When NbTa$_2$P$_3$ in No. 190 is calculated with r2SCAN meta-GGA, the DOS within ~0.4 eV of E$_F$ is 0.351 states/eV per atom.